Simulation summary

We ran r²SCAN+rVV10 with HSE06 band edges on antisite Se on the In sublattice in tetragonal AgIn5Se8 (P-42m) (Wyck. pos. 4m, x/a = 0, y/b = 0.5, z/c = 0.25) and found that its emission width at 300 K (hole capture at charge -1) is 0.30 eV. When a Mn substitutional on Al in monoclinic Al2As3K3 (P21/m) is calculated with DD-RSH-CAM, the transition level above valence band (0/-1) is 0.55 eV and the transition level below conduction band (0/-1) is 1.93 eV. When the (101) facet of orthorhombic Ge2Sr (Pnma) (Ge-terminated, with 3 Ge beneath, from the bulk band edges) is calculated with r2SCAN meta-GGA, the ionization potential is 3.95 eV. When the (010) facet of orthorhombic BiO3Sb (Pnnm) (Bi-terminated, with O beneath) is calculated with r²SCAN+rVV10, the surface energy is 0.20 J/m². When Al on Mg's site in CaMg3SiN4 (I41/a) (site 16f at 0.03 0.09 0.56) is calculated with HSE06 hybrid DFT, the transition level above valence band (+1/0) is 3.54 eV, the transition level below conduction band (+1/0) is 0.17 eV, the transition level above valence band (0/-1) is 3.69 eV and the transition level below conduction band (0/-1) is 0.01 eV. When a random alloy of TiPt0.75Ir2.25 (Pm-3m) is calculated with r2SCAN meta-GGA, the mean nearest neighbour distances (Ti–Pt) is 2.75 Å, the mean nearest neighbour distances (Ti–Ir) is 2.73 Å, the mean nearest neighbour distances (Pt–Pt) is 2.75 Å, the mean nearest neighbour distances (Pt–Ir) is 2.74 Å and the mean nearest neighbour distances (Ir–Ir) is 2.73 Å. We ran r2SCAN meta-GGA on the (100) facet of tetragonal Ba5Si3 (P4/ncc) (Ba-terminated, with Ba and Si beneath) and found that its outer atoms move out from slab middle (Ba) is -0.75 Å. We ran HSE06 hybrid DFT on a C substitutional on As paired with a Si substitutional on In in CuAu-type In0.5Ga0.5As (atomically ordered alloy) (remark: C_As–Si_In(0) can rearrange into a lower defect) and found that its net spin moment (charge 0) is 0 μB. When the (100) facet of orthorhombic CN2OSn2 (Pccn) (terminated by half a layer of N, with half a layer of C, Sn, half a layer of N and O beneath, from the bulk band edges) is calculated with r2SCAN meta-GGA, the electron affinity is 3.58 eV. We ran r2SCAN meta-GGA on the (010) facet of orthorhombic Al6O11Sr2 (Pnnm) (Sr-terminated, with SrO2 beneath, from the bulk band edges) and found that its ionization potential is 4.54 eV. We ran HSE06 hybrid DFT on Ca on Al's site next to Ca on Al's site in α-Al2O3 (R-3c) (remark: the host may rearrange around Ca_Al–Ca_Al(+1)) and found that its net spin moment (charge +1) is 1 μB. When Ba2SrGa (Cmcm) is calculated with r²SCAN+rVV10, the volume is 46.0 Å³ per atom. We ran DD-RSH-CAM on a B monovacancy in orthorhombic B14CaMg (Imma) (Wyckoff site 8h, x = 0, y = 0.14, z = 0.38) and found that its transition level above valence band (+3/+2) is 0.37 eV, its transition level below conduction band (+3/+2) is 1.45 eV, its transition level above valence band (+2/+1) is 0.66 eV, its transition level below conduction band (+2/+1) is 1.15 eV, its transition level above valence band (+1/0) is 1.01 eV and its transition level below conduction band (+1/0) is 0.80 eV. We ran r²SCAN with HSE06 band edges on Cd on Ga's site in AgCd2GaS4 (I-42m) and found that its unpaired electrons (charge 0) is 1 and its unpaired electrons (charge -1) is 0.00. We ran r2SCAN meta-GGA on the (101) surface of GdZnAsO (P4/nmm) (ending in As over ZnO, from the bulk band edges) and found that its ionization potential is 4.85 eV. When Al on Sn's site next to Nb on Sn's site in rutile SnO2 (P42/mnm) is calculated with HSE06 hybrid DFT (remark: shallow levels aren't counted), the highest stable charge is 1 e and the lowest stable charge is 0 e. We ran r2SCAN meta-GGA on the (001) facet of monoclinic Al3Ga2O8 (C2/m) (terminated by half a layer of Al, with Ga beneath) and found that its outer atoms move out from slab middle (Al) is -0.86 Å. When the (001) facet of tetragonal BaNRh (P42/mmc) (terminated by half a layer of Ba, with RhN beneath) is calculated with r2SCAN meta-GGA, the surface energy is 0.92 J/m². When the (10-10) facet of trigonal CoPdSb2 (P-3m1) (Sb-terminated, with CoPd beneath) is calculated with r2SCAN meta-GGA, the tensile surface stress averaged over directions is 0.4 N/m. We ran r²SCAN+rVV10 on the (100) facet of beta-K2SO4-type Cl4Cs2Zn (Cl-terminated, with Cs beneath) and found that its filled surface states above valence top is 0.31 eV and its tensile surface stress averaged over directions is 0.2 N/m. We ran r²SCAN with HSE06 band edges on antisite Mg on the Ba sublattice in rhombohedral B6Ba2MgO12 (R-3) and found that its transition level above valence band (+1/0) is 1.53 eV, its transition level below conduction band (+1/0) is 5.66 eV, its transition level above valence band (0/-1) is 6.39 eV, its transition level below conduction band (0/-1) is 0.81 eV, its transition level above valence band (-1/-2) is 6.85 eV and its transition level below conduction band (-1/-2) is 0.34 eV. We ran HSE06 hybrid DFT on a Mo substitutional on Sb in rhombohedral F6LiSb (R-3) and found that its transition level above valence band (+1/0) is 4.04 eV, its transition level below conduction band (+1/0) is 3.72 eV, its transition level above valence band (0/-1) is 6.45 eV and its transition level below conduction band (0/-1) is 1.32 eV. We ran r²SCAN+rVV10 with HSE06 band edges on N on O's site in PdSe2O5 (C2/c) (site 8f at 0.13 0.23 0.51) and found that its zero phonon line (hole capture at charge -1) is 1.52 eV, its relaxation energy (hole capture at charge -1) is 0.40 eV, its mean phonon energy (hole capture at charge -1) is 49 meV, its lower bound on the Huang Rhys factor (hole capture at charge -1) is 8.2, its classical barrier to nonradiative capture (hole capture at charge -1) is 0.79 eV and its emission peak if radiative (hole capture at charge -1) is 1.12 eV. When the (02-21) facet of rhombohedral CaIrO6Sr3 (R-3c) (terminated by O (out of SrCaO2), with O, Sr, Ir, Sr and O beneath, from the bulk band edges) is calculated with HSE06 hybrid DFT, the electron affinity is 3.40 eV.